Computed values

DFT-r2SCAN run on CrPt2Cu (space group Pmmm, no. 47) finished: nearest-neighbour Pt–Cu distance = 2.66 Å, nearest-neighbour Cr–Pt distance = 2.68 Å
r2SCAN+rVV10 run on delta-GeS2 finished: nearest-neighbour Ge–S distance = 2.22 Å
r2SCAN+U run on CoFe2PaO6 (space group Pc) finished: nearest-neighbour Fe–O distance = 2.00 Å, nearest-neighbour Co–O distance = 2.04 Å, nearest-neighbour Pa–O distance = 2.15 Å
r2SCAN+U run on K2NiZr2F12·6H2O (space group P21/c, no. 14) finished: nearest-neighbour O–H distance = 0.97 Å, nearest-neighbour H–F distance = 1.63 Å, nearest-neighbour Zr–F distance = 1.98 Å, nearest-neighbour Ni–O distance = 2.06 Å, nearest-neighbour K–F distance = 2.64 Å
DFT-r2SCAN run on Zr13Zn2 (space group P-1, no. 2) finished: nearest-neighbour Zr–Zn distance = 2.76 Å, closest Zr–Zr contact distance = 2.87 Å
DFT-r2SCAN run on Zr5Sn4 (space group P63/mcm, no. 193) finished: nearest-neighbour Zr–Sn distance = 2.88 Å, closest Zr–Zr contact distance = 2.98 Å
r2SCAN+rVV10 run on Tl4Ce3PuSe8 (space group R-3m, no. 166) finished: nearest-neighbour Pu–Se distance = 2.94 Å, nearest-neighbour Ce–Se distance = 2.98 Å, nearest-neighbour Tl–Se distance = 3.31 Å
DFT-r2SCAN run on Ca2CuAu4Ge3 (space group P-4m2, no. 115) finished: nearest-neighbour Au–Ge distance = 2.48 Å, nearest-neighbour Cu–Au distance = 2.56 Å, nearest-neighbour Ca–Ge distance = 3.32 Å
DFT-r2SCAN run on Mn5S8 (space group C2/m, no. 12) finished: nearest-neighbour Mn–S distance = 2.32 Å
DFT-r2SCAN run on Mg3TiRh4 (space group P4/mmm, no. 123) finished: nearest-neighbour Mg–Rh distance = 2.64 Å, nearest-neighbour Ti–Rh distance = 2.64 Å
r2SCAN+rVV10 run on C4H6O6 (space group P21, no. 4) finished: nearest-neighbour H–O distance = 0.98 Å, nearest-neighbour C–H distance = 1.09 Å, nearest-neighbour C–O distance = 1.22 Å
r2SCAN+rVV10 run on Ba8CuN2 (space group C2/m, no. 12) finished: nearest-neighbour Ba–N distance = 2.47 Å, nearest-neighbour Ba–Cu distance = 3.18 Å
r2SCAN+U run on MgCrTi(PO4)3 (space group R3c) finished: nearest-neighbour P–O distance = 1.50 Å, nearest-neighbour Ti–O distance = 1.87 Å, nearest-neighbour Cr–O distance = 1.92 Å, nearest-neighbour Mg–O distance = 2.13 Å
r2SCAN+rVV10 run on Rb3Sc3UTe8 (space group R-3m, no. 166) finished: nearest-neighbour Sc–Te distance = 2.94 Å, nearest-neighbour U–Te distance = 3.07 Å, nearest-neighbour Rb–Te distance = 3.61 Å
DFT-r2SCAN run on Sc3Ni4Ga2 (space group C2/m, no. 12) finished: nearest-neighbour Ni–Ga distance = 2.40 Å, closest Ni–Ni contact distance = 2.40 Å, nearest-neighbour Sc–Ni distance = 2.56 Å
DFT-r2SCAN run on CuIn4 (space group P4/mmm, no. 123) finished: nearest-neighbour Cu–In distance = 2.72 Å